{"compound": "thermal ALD of HfSi on Si-terminated HfSi(210) (axes b < c < a) from Hf(CH3)2Cp2, then SiH2I2", "system": "doses: 10 Pa for 2 s then 100 Pa for 10 s, with 5 s purges", "method": "a mean-field microkinetic model on RPBE//rev-vdW-DF2 (worse than guessing on published processes)", "remark": "this model missed its lab check; the model has no sink for the precursor's carbon, so any that stays limits growth; no growth of HfSi; that may be false, as this functional puts deposition too far uphill", "net Hf atom uptake per ALD cycle at 400 °C [atoms/nm²]": 0.00, "net Si atom uptake per ALD cycle at 400 °C [atoms/nm²]": 0.00}